Calculated properties

We ran DFT (r2SCAN) on a (111)-oriented FeN surface (F-43m) (terminated by Fe over N, from the bulk band edges) and found that its electron affinity is 4.29 eV.